Simulation summary

1. antipolar orthorhombic (Pbca) ZrO2 with C on 6.25% of the cation sites, stress-free, one quasi-random Zr30C2O64 cell: r2SCAN+rVV10 (remark: not checked against measurements) relative energy (polar Pca2_1 phase = 0) -3.9 meV per formula unit
2. antipolar orthorhombic (Pbca) ZrO2 with Ge on 6.25% of the cation sites, with the dopants filling adjacent cation planes in turn, normal to the polar phase's c axis, unstrained Zr30Ge2O64 supercell: HSE06 on r2SCAN+rVV10 geometries (remark: not checked against measurements) relative energy (polar Pca2_1 phase = 0) 37.8 meV per formula unit
3. P21/c polymorph of HfO2 with an overall cation-site Al occupancy of 12.5%, a compensating O-site vacancy fraction of 3.12% and the dopants ordered to fill contiguous cation planes one at a time, perpendicular to the polar polymorph's c axis, unstrained Hf28Al4O62 supercell: HSE06 on r2SCAN+rVV10 geometries (remark: not checked against measurements) relative energy (polar Pca2_1 phase = 0) -49.8 meV per formula unit
4. yttrium and cerium co-doped monoclinic HfO2 (P21/c) on 12.5% and 6.25% of cation sites respectively, with 3.12% of O sites vacant for charge compensation, zero stress, one Hf26Y4Ce2O62 special quasirandom structure (SQS): r2SCAN+rVV10 (remark: not checked against measurements; the polar phase is strongly distorted) relative energy (polar Pca2_1 phase = 0) 8.8 meV per formula unit
5. tetragonal (P42/nmc) Hf0.5Zr0.5O2 with Gd on 6.25% of the cation sites and compensating vacancies on 1.56% of the O sites, stress-free, one quasi-random Hf15Zr15Gd2O63 cell: r2SCAN+rVV10 (remark: this method missed its lab check) relative energy (polar Pca2_1 phase = 0) 15.6 meV per formula unit
6. P42/nmc polymorph of ZrO2 with an overall cation-site Sr occupancy of 6.25%, a compensating O-site vacancy fraction of 3.12% and the dopants ordered to fill contiguous cation planes one at a time, perpendicular to the polar polymorph's c axis, unstrained Zr30Sr2O62 supercell: r2SCAN+rVV10 (remark: this method missed its lab check; the tetragonal cell is distorted, and is tetragonal only on average) relative energy (polar Pca2_1 phase = 0) -18.5 meV per formula unit
7. tetragonal HfO2 in P42/nmc with Zr on 50% of cation sites, dopants filling adjacent cation planes in sequence, normal to b of the polar phase, unstrained Hf16Zr16O64 supercell: DFT-LDA (remark: the same calculation in r2SCAN+rVV10 missed its lab check) relative energy (polar Pca2_1 phase = 0) 39.6 meV per formula unit
8. cobalt-doped Hf0.5Zr0.5O2, antipolar orthorhombic phase (Pbca), 9.38% of cation sites doped, 4.69% of oxygen sites vacant as compensation, zero stress, one Zr15Hf14Co3O61 special quasirandom structure (SQS): HSE06 on r2SCAN+rVV10 geometries (remark: not checked against measurements) relative energy (polar Pca2_1 phase = 0) -10.8 meV per formula unit
9. tetragonal ZrO2:La,Ta (P42/nmc, 3.12% La and 3.12% Ta relative to all cations), zero stress, one Zr30LaTaO64 special quasirandom structure (SQS): DFT-LDA (remark: the same calculation in r2SCAN+rVV10 missed its lab check) relative energy (polar Pca2_1 phase = 0) 7.8 meV per formula unit
10. Te-doped t-HfO2 (P42/nmc, 6.25% Te on cation sites), zero stress, one Hf30Te2O64 special quasirandom structure (SQS): r2SCAN+rVV10 (remark: this method missed its lab check; the tetragonal cell is distorted, and is tetragonal only on average) relative energy (polar Pca2_1 phase = 0) 79.6 meV per formula unit
11. P21/c monoclinic phase of HfO2 with Ca dopants at 6.25% of cation sites and charge-neutralizing O vacancies at 3.12% of sites, zero stress, one Hf30Ca2O62 special quasirandom structure (SQS): r2SCAN+rVV10 (remark: not checked against measurements) relative energy (polar Pca2_1 phase = 0) -26.4 meV per formula unit
12. non-polar orthorhombic (Pbcn) HfO2 with Si on 12.5% of the cation sites, with the dopants filling adjacent cation planes in turn, normal to the polar phase's a axis, unstrained Hf28Si4O64 supercell: GGA-PBEsol (remark: not checked against measurements) relative energy (polar Pca2_1 phase = 0) 23.8 meV per formula unit
13. vacancy-compensated antipolar Pbca-HfO2 (6.25 cation% Al, 3.12 cation% Ce, 1.56% of O sites vacant), zero stress, one Hf29Al2CeO63 special quasirandom structure (SQS): DFT-LDA (remark: not checked against measurements) relative energy (polar Pca2_1 phase = 0) -11.7 meV per formula unit
14. antipolar orthorhombic (Pbca) Hf0.5Zr0.5O2 with Gd on 3.12% of the cation sites and F on 1.56% of the anion sites, stress-free, one quasi-random Zr16Hf15GdO63F cell: DFT-LDA (remark: not checked against measurements) relative energy (polar Pca2_1 phase = 0) -14.1 meV per formula unit
15. tetragonal (P42/nmc) HfO2 co-doped with Al on 12.5% and Ce on 6.25% of the cation sites, with compensating vacancies on 3.12% of the O sites, zero stress, one Hf26Al4Ce2O62 special quasirandom structure (SQS): HSE06 on r2SCAN+rVV10 geometries (remark: the same calculation in r2SCAN+rVV10 missed its lab check; the tetragonal cell is distorted, and is tetragonal only on average) relative energy (polar Pca2_1 phase = 0) -55.3 meV per formula unit
16. Te-doped antipolar orthorhombic Pbca HfO2 with 12.5% of the cation sites occupied by Te, zero stress, one Hf28Te4O64 special quasirandom structure (SQS): DFT-LDA (remark: not checked against measurements) relative energy (polar Pca2_1 phase = 0) 0.4 meV per formula unit
17. aluminum and scandium co-doped monoclinic ZrO2 (P21/c) on 6.25% and 6.25% of cation sites respectively, with 3.12% of O sites vacant for charge compensation, zero stress, one Zr28Al2Sc2O62 special quasirandom structure (SQS): r2SCAN+rVV10 (remark: not checked against measurements; a more distorted form of the stress-free polar phase is lower) relative energy (polar Pca2_1 phase = 0) -38.1 meV per formula unit
18. Ti-doped antipolar orthorhombic Pbca Hf0.5Zr0.5O2 with 6.25% of the cation sites occupied by Ti, zero stress, one Hf15Zr15Ti2O64 special quasirandom structure (SQS): GGA-PBEsol (remark: not checked against measurements) relative energy (polar Pca2_1 phase = 0) -11.5 meV per formula unit
19. P21/c Hf0.5Zr0.5O2 with 12.5% of the cations replaced by Ti, zero stress, one Hf14Zr14Ti4O64 special quasirandom structure (SQS): r²SCAN (remark: not checked against measurements) relative energy (polar Pca2_1 phase = 0) -59.0 meV per formula unit
20. Ce-doped antipolar orthorhombic Pbca ZrO2 with 18.8% of the cation sites occupied by Ce, zero stress, one Zr26Ce6O64 special quasirandom structure (SQS): HSE06 on r2SCAN+rVV10 geometries (remark: not checked against measurements) relative energy (polar Pca2_1 phase = 0) 5.6 meV per formula unit
21. Ce-doped antipolar orthorhombic Pbca Hf0.25Zr0.75O2 with 3.12% of the cation sites occupied by Ce, zero stress, one Zr24Hf7CeO64 special quasirandom structure (SQS): HSE06 on r2SCAN+rVV10 geometries (remark: not checked against measurements) relative energy (polar Pca2_1 phase = 0) -7.5 meV per formula unit
22. P21/c monoclinic phase of Hf0.5Zr0.5O2 with Pb dopants at 3.12% of cation sites and charge-neutralizing O vacancies at 1.56% of sites, zero stress, one Zr16Hf15PbO63 special quasirandom structure (SQS): HSE06 on r2SCAN+rVV10 geometries (remark: not checked against measurements) relative energy (polar Pca2_1 phase = 0) -47.8 meV per formula unit
23. vacancy-compensated antipolar Pbca-Hf0.5Zr0.5O2 (3.12 cation% Gd, 3.12 cation% Sc, 1.56% of O sites vacant), zero stress, one Hf15Zr15GdScO63 special quasirandom structure (SQS): DFT-LDA (remark: not checked against measurements) relative energy (polar Pca2_1 phase = 0) -13.1 meV per formula unit
24. Sc,Nb co-doped antipolar orthorhombic Pbca Hf0.5Zr0.5O2 with 12.5% Sc and 12.5% Nb on the cation sites, zero stress, one Hf12Zr12Sc4Nb4O64 special quasirandom structure (SQS): GGA-PBEsol (remark: not checked against measurements) relative energy (polar Pca2_1 phase = 0) -13.0 meV per formula unit
25. P21/c monoclinic phase of Hf0.5Zr0.5O2 with In dopants at 18.8% of cation sites and charge-neutralizing O vacancies at 4.69% of sites, zero stress, one Hf13Zr13In6O61 special quasirandom structure (SQS): r²SCAN (remark: not checked against measurements; the polar phase is strongly distorted; a more distorted form of the stress-free polar phase is lower) relative energy (polar Pca2_1 phase = 0) -56.9 meV per formula unit
26. tetragonal (P42/nmc) ZrO2 with uncompensated vacancies on 4.69% of the O sites, stress-free, Zr32O61 cell: HSE06 on r2SCAN+rVV10 geometries (remark: the same calculation in r2SCAN+rVV10 missed its lab check) relative energy (polar Pca2_1 phase = 0) 17.7 meV per formula unit
27. antipolar Pbca HfO2 doped with 6.25 cat.% Si that successively fills adjacent cation planes perpendicular to the b axis of the polar phase, unstrained Hf30Si2O64 supercell: r²SCAN (remark: not checked against measurements) relative energy (polar Pca2_1 phase = 0) 46.6 meV per formula unit
28. calcium-doped Hf0.5Zr0.5O2, antipolar orthorhombic phase (Pbca), 6.25% of cation sites doped, 3.12% of oxygen sites vacant as compensation, zero stress, one Hf15Zr15Ca2O62 special quasirandom structure (SQS): r²SCAN (remark: not checked against measurements) relative energy (polar Pca2_1 phase = 0) -14.8 meV per formula unit
29. tetragonal (P42/nmc) ZrO2 with Gd on 6.25% of the cation sites, Sc on 6.25% of the cation sites and compensating vacancies on 3.12% of the O sites, stress-free, one quasi-random Zr28Gd2Sc2O62 cell: HSE06 on r2SCAN+rVV10 geometries (remark: the same calculation in r2SCAN+rVV10 missed its lab check; a more distorted form of the stress-free polar phase is lower) relative energy (polar Pca2_1 phase = 0) -14.5 meV per formula unit
30. tetragonal (P42/nmc) Hf0.5Zr0.5O2:Ga with Ga at a cation-site fraction of 12.5% and compensating V_O at an O-site fraction of 3.12%, zero stress, one Hf14Zr14Ga4O62 special quasirandom structure (SQS): GGA-PBEsol (remark: the same calculation in r2SCAN+rVV10 missed its lab check; the tetragonal cell is distorted, and is tetragonal only on average) relative energy (polar Pca2_1 phase = 0) -31.7 meV per formula unit
31. tetragonal (P42/nmc) Hf0.5Zr0.5O2 co-doped with Al on 3.12% and Ga on 3.12% of the cation sites, with compensating vacancies on 1.56% of the O sites, zero stress, one Hf15Zr15AlGaO63 special quasirandom structure (SQS): r2SCAN+rVV10 (remark: this method missed its lab check) relative energy (polar Pca2_1 phase = 0) 10.8 meV per formula unit
32. Sn-doped t-HfO2 (P42/nmc) with 3.12% cation substitution and 3.12% of O sites vacant, the vacancies left uncompensated, zero stress, one Hf31SnO62 special quasirandom structure (SQS): r²SCAN (remark: the same calculation in r2SCAN+rVV10 missed its lab check; the tetragonal cell has distorted in this method) relative energy (polar Pca2_1 phase = 0) 40.5 meV per formula unit